BeGeSb2 in I-42d
functional: PBEsol
bulk modulus: 58 GPa

ILaNiO6 in P312
functional: CHGNet 0.3.0+D3(BJ) (machine-learned potential)
bulk modulus: 128 GPa

AlIn2N2P in Imm2
functional: MACE-MPA-0 (machine-learned potential)
bulk modulus: 101 GPa

C2La2O in C2/c
functional: r²SCAN
bulk modulus: 78 GPa